DFT results

We ran r2SCAN meta-GGA on Sr2GeO4 (space group Pna21, #33) and found that its max. k_t² is 1.2 %, its maximum longitudinal piezoelectric strain coefficient is 6.9 pC/N, its maximum longitudinal piezoelectric constant e_33 is 0.45 C/m2, its highest e31,f of a substrate-clamped film is 0.60 C/m2, its piezoelectric voltage coefficient g_33 along the direction of its maximum is 60.4 mV m/N and its largest ratio of the squared effective piezoelectric coefficient e31,f to the absolute permittivity is 3.3 GPa.
We ran r²SCAN+rVV10 on NaLi2Zn3P3 (space group Imm2, #44) and found that its max. k_t² is 16.2 %, its maximum longitudinal piezoelectric strain coefficient is 27.8 pC/N, its maximum longitudinal piezoelectric constant e_33 is 1.69 C/m2, its piezoelectric voltage coefficient g_33 along the direction of its maximum is 133.0 mV m/N, its hydrostatic piezoelectric coefficient d_h is 3.1 pC/N and its largest shear piezoelectric strain constant is 58.1 pC/N.
When Na2MgGeS4 (space group Pc, #7) is calculated with r²SCAN+rVV10, the max. k_t² is 21.7 %, the maximum longitudinal piezoelectric strain coefficient is 34.8 pC/N, the maximum longitudinal piezoelectric constant e_33 is 0.89 C/m2, the highest e31,f of a substrate-clamped film is 0.90 C/m2, the piezoelectric voltage coefficient g_33 along the direction of its maximum is 310.8 mV m/N and the largest ratio of the squared effective piezoelectric coefficient e31,f to the absolute permittivity is 8.1 GPa.
When Li2SiO3 (space group Cmc21, #36) is calculated with r²SCAN+rVV10, the max. k_t² is 13.2 %, the maximum longitudinal piezoelectric strain coefficient is 10.4 pC/N, the maximum longitudinal piezoelectric constant e_33 is 1.25 C/m2, the highest e31,f of a substrate-clamped film is 0.74 C/m2, the piezoelectric voltage coefficient g_33 along the direction of its maximum is 131.2 mV m/N and the largest ratio of the squared effective piezoelectric coefficient e31,f to the absolute permittivity is 7.5 GPa.
When Na5Li4Ta3S12 (space group Pmn21, #31) is calculated with r2SCAN meta-GGA, the max. k_t² is 18.8 %, the maximum longitudinal piezoelectric strain coefficient is 73.4 pC/N, the maximum longitudinal piezoelectric constant e_33 is 0.61 C/m2, the highest e31,f of a substrate-clamped film is 0.86 C/m2, the piezoelectric voltage coefficient g_33 along the direction of its maximum is 589.3 mV m/N and the largest ratio of the squared effective piezoelectric coefficient e31,f to the absolute permittivity is 9.0 GPa.
When KGeIO6 (space group P312, #149) is calculated with r2SCAN meta-GGA, the max. k_t² is 0.0 %, the maximum longitudinal piezoelectric strain coefficient is 0.1 pC/N, the maximum longitudinal piezoelectric constant e_33 is 0.00 C/m2, the highest e31,f of a substrate-clamped film is 0.03 C/m2, the piezoelectric voltage coefficient g_33 along the direction of its maximum is 1.6 mV m/N and the largest ratio of the squared effective piezoelectric coefficient e31,f to the absolute permittivity is 0.0 GPa.
We ran r2SCAN meta-GGA on Li2HfWO6 (space group R3, #146) and found that its max. k_t² is 8.9 %, its maximum longitudinal piezoelectric strain coefficient is 12.5 pC/N, its maximum longitudinal piezoelectric constant e_33 is 2.77 C/m2, its highest e31,f of a substrate-clamped film is 2.00 C/m2, its piezoelectric voltage coefficient g_33 along the direction of its maximum is 34.4 mV m/N and its largest ratio of the squared effective piezoelectric coefficient e31,f to the absolute permittivity is 11.9 GPa.
When HoGa3(BO3)4 (space group R32, #155) is calculated with r2SCAN meta-GGA, the max. k_t² is 2.2 %, the maximum longitudinal piezoelectric strain coefficient is 7.0 pC/N, the maximum longitudinal piezoelectric constant e_33 is 0.90 C/m2, the highest e31,f of a substrate-clamped film is 1.51 C/m2, the piezoelectric voltage coefficient g_33 along the direction of its maximum is 62.7 mV m/N and the largest ratio of the squared effective piezoelectric coefficient e31,f to the absolute permittivity is 23.5 GPa.